DFT results

Q: What does r²SCAN+U give for FeF₃ [P6/mmm, hexagonal]?
A: The energy gain ΔE of the lowest spin order identified, collinear or noncollinear, vs. the candidate's own order is 8.3 meV per magnetic atom, the energy gain of noncollinear order at fixed geometry is 8.8 meV per magnetic atom, the angle between the closest noncollinear magnetic moments is 120 °, the noncollinear (NCL) energy gain ΔE vs. the lowest collinear (CL) state is 8.3 meV per magnetic atom, the energy lowering from the most stable planar or collinear to a non-coplanar spin structure is 0.0 meV per magnetic atom and the energy gain of the most stable spin configuration, collinear or otherwise, over ferromagnetic alignment is 132 meV per magnetic atom.

Q: What does DFT-r2SCAN give for TiMnN₂ [P3m1, trigonal]?
A: The energy gain ΔE of the lowest spin order identified, collinear or noncollinear, vs. the candidate's own order is 36.6 meV per magnetic atom, the energy gain of noncollinear order at fixed geometry is 53.7 meV per magnetic atom, the angle between the closest noncollinear magnetic moments is 120 °, the noncollinear (NCL) energy gain ΔE vs. the lowest collinear (CL) state is 36.6 meV per magnetic atom, the energy lowering from the most stable planar or collinear to a non-coplanar spin structure is 0.0 meV per magnetic atom and the energy gain of the most stable spin configuration, collinear or otherwise, over ferromagnetic alignment is 527 meV per magnetic atom.

Q: What does r²SCAN+U give for V₂Cu₅O₁₀ [P-3m1, trigonal]?
A: The energy gain ΔE of the lowest spin order identified, collinear or noncollinear, vs. the candidate's own order is 0.0 meV per magnetic atom, the energy gain of noncollinear order at fixed geometry is 0.7 meV per magnetic atom, the noncollinear (NCL) energy gain ΔE vs. the lowest collinear (CL) state is 0.0 meV per magnetic atom, the energy lowering from the most stable planar or collinear to a non-coplanar spin structure is 0.0 meV per magnetic atom, the energy gain of the most stable spin configuration, collinear or otherwise, over ferromagnetic alignment is 17 meV per magnetic atom and the magnetisation with non-collinear order allowed is 0.00 T.

Task: estimate the r²SCAN+U result for Rh₄FeCu₃O₉ [P-6m2, hexagonal].
Answer: energy gain ΔE of the lowest spin order identified, collinear or noncollinear, vs. the candidate's own order 23.0 meV per magnetic atom, noncollinear (NCL) energy gain ΔE vs. the lowest collinear (CL) state 23.0 meV per magnetic atom and energy gain of the most stable spin configuration, collinear or otherwise, over ferromagnetic alignment 347 meV per magnetic atom